{"compound": "Ag2CuPO4", "space_group": "P1", "system": "+1.6% uniaxial strain along [001], other dimensions held", "method": "ωB97X", "calculated band gap Eg [eV]": 6.81}
{"compound": "SnMoS2Te2", "space_group": "P-6m2", "method": "DFT (LDA)", "elastic tensor component C11 [GPa]": 133.5, "elastic tensor component C12 [GPa]": 43.53, "elastic tensor component C13 [GPa]": 24.82, "elastic tensor component C33 [GPa]": 66.65, "elastic tensor component C44 [GPa]": -2.46}